Simulation summary

PET-OMAD-S (machine-learned potential) predicts that Au<sub>2</sub>Nb<sub>3</sub>V in P-1 has a shear modulus (Hill average) of 45.05 GPa, a Young's modulus (Hill average) of 124.5 GPa, a highest zone-centre vibration of the computed cell of 239.8 cm⁻¹, an energy relative to the Amm2 order of 0.320 meV/atom, a Poisson's ratio (Hill average) of 0.382 and a longitudinal speed of sound in a polycrystal of 4.401 km/s. PBEsol gives ilmenite-type cadmium metastannate (+2.4% uniaxial strain along [1-100], other dimensions held) an energy relative to the unstrained cell of 5.841 meV/atom and a uniaxial stress, positive in tension of 5.897 GPa. PET-OMat-S (machine-learned potential) predicts that BPdPt in P2/m (+0.75% biaxial strain in the (001) plane) has an energy relative to the unstrained cell of 0.737 meV/atom and a mean in-plane stress, positive in tension of 1.140 GPa. r2SCAN+rVV10 predicts that AsSeSn in Pnna has a calculated band gap of 1.48 eV. HSE06 gives OSiTi<sub>3</sub> in Cmcm a formation energy of -1.57 eV per atom. PET-OMat-S (machine-learned potential) gives CoLaPtScZn<sub>4</sub> in Amm2 a bulk modulus of 82 GPa. PBEsol gives B-tantalum(V) oxide (+2.25% uniaxial strain along [100], other dimensions held) an energy relative to the unstrained cell of 4.948 meV/atom and a uniaxial stress, positive in tension of 6.601 GPa. r2SCAN gives NbSe<sub>8</sub>Ti<sub>3</sub> in P-6m2 a density of states within about 0.4 eV of the Fermi level of 0.607 states/eV per atom.